First-principles data

| Crystal | Case | Theory | Remark | Barrier for the forward reaction [eV] |
|---|---|---|---|---|
| O vacancy near the HfO2/SiO2/Si0.75Ge0.25(001) interface (Si0.75Ge0.25 strained to Si) | 0.7 Å into the amorphous SiO2 from interface 1, the upper (001) face of Si0.75Ge0.25 against SiO2, total charge 0, reaction: Si-Si + HF → Si-F + H-Si | RPBE | one path at one site in one model; not checked against measurements | 1.15 |